Calculated properties

HSE06 run on ordered Ba0.5Sr0.5TlI3 [R3], neutral iodine vacancy (V(I)) (site 1 of 2), 30-atom host supercell, chemical potentials taken from the elemental phases finished: formation energy = 3.47 eV
HSE06 run on ordered Mg0.25Cd0.25Zn0.5O (100) surface [I-4m2], 11.1 Å thick finished: calculated E_g = 2.02 eV
PBEsol run on ordered CaGa2.5Al1.5 [P-4m2], neutral gallium-on-aluminum antisite (Ga(Al)) (5-fold site), periodic cell with 30 atoms finished: DOS within ~0.4 eV of E_F = 0.270 states/eV per atom
r2SCAN+SOC run on VNb4TaC3 [P3m1], boron-for-carbon substitution (B(C)) (next to 3 Nb and 3 V), 1 in every 12 substituted finished: DOS within ~0.4 eV of E_F = 0.444 states/eV per atom
PBEsol+D3(BJ) run on SrAg2GaGe [I4mm], (100) surface, 9.0 Å film finished: DOS within ~0.2 eV of E_F = 0.391 states/eV per atom
optB88-vdW run on Zr2Sc2O7 [C2/m] finished: average electron effective mass = 1.00 m₀
optB88-vdW run on layered LiMoO2 [R-3m], neutral Li vacancy, 28-atom cell, from the pure elements (remark: doubtful: it includes the strain energy of another functional's geometry) finished: formation energy = 2.50 eV
HSE06 run on 2H-barium nickel trioxide (11-20) surface, 8.4 Å thick finished: IP = 6.40 eV
rev-vdW-DF2 run on SrGe2I6 [C2/m], nanosheet, 1L nanosheet finished: cleavage energy E_cl = 0.18 J/m²
r2SCAN run on BaNCOI [Pnma], arsenic-for-carbon substitution (As(C)), 1 in every 8 substituted finished: substitution energy E_sub = 3.11 eV
rVV10 run on PbLa2Cl2 [P-3m1], neutral lead vacancy (V(Pb)), periodic cell with 30 atoms (remark: doubtful) finished: total magnetic moment per cell = 0.144 μB, maximum site-projected spin moment = 0.011 μB
BEEF-vdW run on ordered CdS0.5Se0.125Te0.375 [Cm] (remark: doubtful: it includes the strain energy of another functional's geometry) finished: formation enthalpy = -0.54 eV atom⁻¹
r2SCAN+SOC run on YAu2GaAl [P4/nmm], neutral Au vacancy (4-fold site), 30-atom cell, from the pure elements (remark: doubtful: it includes the strain energy of another functional's geometry) finished: formation energy = 1.24 eV
PBEsol run on ZrRhPdNi [Pmmm], Zn substituting for Rh, 1 in 8 finished: DOS within ~0.4 eV of E_F = 0.656 states/eV per atom, maximum site-projected spin moment = 0.000 μB
HSE12s run on CoZr2S4 (010) surface [Cm], 8.9 Å thick finished: maximum site-projected spin moment = 1.914 μB
mBEEF run on LaScPd2Ga2 [P-3m1], (10-10) surface, 7.7 Å film (remark: doubtful: it includes the strain energy of another functional's geometry) finished: surface formation energy = 1.30 J/m²
HISS run on V3Ti2C4 (001) surface [C2/m], 12.7 Å thick finished: DOS within ~0.2 eV of E_F = 0.327 states/eV per atom
PBEsol run on CrHfCN [P3m1] finished: DOS within ~0.4 eV of E_F = 0.525 states/eV per atom, spin polarization near the Fermi level = 54.82 %, maximum site-projected spin moment = 2.031 μB
PBEsol run on CaCuSb [P63/mmc] finished: DOS within ~0.4 eV of E_F = 0.182 states/eV per atom
r2SCAN run on Ba2PdAu6Si [R-3m], (11-20) surface, 9.9 Å film finished: DOS within ~0.2 eV of E_F = 0.253 states/eV per atom
r2SCAN run on CaLaNi4Ge2 [P-6m2], neutral La interstitial, 32-atom cell, from the pure elements finished: formation energy = 1.72 eV
PET-OMAD-S (machine-learned potential) run on VWIr2 [P4/mmm], neutral He interstitial, 32-atom cell, from the pure elements finished: formation energy = 5.10 eV
r2SCAN run on AgAu5Pd2 [Pbam], copper-for-gold substitution (Cu(Au)) (site 1 of 3), 1 in every 20 substituted finished: DOS within ~0.4 eV of E_F = 0.313 states/eV per atom
HSE06 run on Co3AgPd2Sb6 [R-3] finished: calculated E_g = 0.00 eV
SOGGA run on chalcopyrite cadmium tin diarsenide, bismuth-for-arsenic substitution (Bi(As)), 1 in every 16 substituted finished: calculated highest occupied to lowest unoccupied eigenvalue gap = 0.000 eV
r2SCAN+rVV10 run on Al7La6 [R-3m] finished: formation enthalpy = -0.43 eV atom⁻¹
HSE06 run on NiAs-type palladium monotelluride, ruthenium-for-palladium substitution (Ru(Pd)), 1 in every 16 substituted finished: DOS within ~0.4 eV of E_F = 0.413 states/eV per atom
vdW-DF-cx run on YLa2Mg (100) surface [I-4m2], 9.9 Å thick finished: work function φ = 2.21 eV
r2SCAN run on Ag3PSe4 (100) surface [Pmn2_1], 7.8 Å thick finished: IP = 5.65 eV
r2SCAN+rVV10 run on Al4P2AsSb [P3m1], (11-20) surface, 10.0 Å film finished: calculated smallest direct gap = 1.490 eV
PBEsol run on NiCs2H4 [I4/mmm] finished: ε_s = 6.6
r2SCAN+rVV10 run on Hf2Ir2Co2InGa [P-4m2], Tl substituting for In, 1 in 4 finished: DOS within ~0.4 eV of E_F = 0.307 states/eV per atom, spin polarization near the Fermi level = 67.71 %, total magnetic moment per cell = 8.234 μB, maximum site-projected spin moment = 1.337 μB